DFT results

Compound & Case & Theory & Remark & Result \\
\hline
amorphous In-Zn oxide (In:Zn = 5:1) & In atom (neighbours O at 2.03, 2.03, 2.16, 2.21 and 2.30 Å; nearest metal In at 3.11 Å; 2.54 Å from the defect) at interstitial H (charge +1; as a hydroxyl; nearest metals In at 2.5 Å, In at 2.6 Å, In at 2.7 Å, In at 2.8 Å and Zn at 2.9 Å) & DFT (r2SCAN) & such values missed their lab check, which had only other elements; a learned potential made the glass & C_Q (e²qQ/h) of ¹¹⁵In -326 MHz; asymmetry parameter η of the electric field gradient tensor 0.49 \\
amorphous phase of In-Ga-Zn-O with 10:1:1 cation stoichiometry & In atom (bonded to 6 O at 2.07 to 2.56 Å), defect-free, melt-quenched sample 5 & LAK on r²SCAN geometries & such values missed their lab check, which had only other elements; a learned potential made the glass & C_Q (e²qQ/h) of ¹¹⁵In -197 MHz \\
amorphous In-Ga-Zn oxide (In:Ga:Zn = 2:1:1) & In atom (bonded to 5 O and 1 H; to 6 O without the defect; 2.02 Å from the defect) at an O vacancy with one H 2.6 Å away (charge -1; as H on metal; the missing O was bonded to 1 In, 1 Ga and 2 Zn; the metals nearest to the vacant site are Ga at 1.6 Å, In at 1.7 Å, Zn at 2.2 Å, Zn at 2.3 Å and Zn at 3.6 Å) & DFT (r2SCAN) & such values missed their lab check, which had only other elements; a learned potential made the glass; metals trap two of the electrons, and in HSE06 such forms are almost never as stable as charge +1; the sign means little, as η is near 1 & C_Q (e²qQ/h) of ¹¹⁵In 187 MHz; asymmetry parameter η of the electric field gradient tensor 0.93 \\
amorphous phase of In-Ga-Zn-O with 2:3:1 cation stoichiometry & In atom (neighbours O at 2.12, 2.14, 2.15, 2.19, 2.29 and 2.45 Å; nearest metal Ga at 3.16 Å; 2.88 Å from the defect) at interstitial H (charge +1; as a hydroxyl; nearest metals Ga at 2.5 Å, Zn at 2.6 Å, Zn at 2.8 Å, In at 2.9 Å and In at 2.9 Å) & LAK on r²SCAN geometries & such values missed their lab check, which had only other elements; a learned potential made the glass & C_Q (e²qQ/h) of ¹¹⁵In -176 MHz; asymmetry parameter η of the electric field gradient tensor 0.78 \\